DFT results

According to PBEsol, full-Heusler AlFe2Ta [Fm-3m, cubic] (at 4 GPa) (remark: without LO-TO splitting) has an ω_max(Γ) of 355 cm^-1.